First-principles data

Task: estimate the PET-MAD-S 1.6 (machine-learned potential) result for ScPtAgIn [F-43m].
Answer: bulk elastic modulus 119 GPa

Task: estimate the r2SCAN+rVV10 result for NbNi2Si2 [I4/mmm, tetragonal].
Answer: average DOS within approximately ±0.4 eV of the Fermi level 0.546 states/eV per atom

Task: estimate the r2SCAN+D3(BJ)-ATM+SOC result for BaIr2As2 [I4/mmm] (remark: doubtful: it includes the strain energy of another functional's geometry).
Answer: ΔHf -0.74 eV per atom

Task: estimate the DFT (PBEsol) result for a neutral Ti-on-W antisite in TiWB2 [Amm2] (28-atom cell).
Answer: average DOS within approximately ±0.4 eV of the Fermi level 0.229 states/eV per atom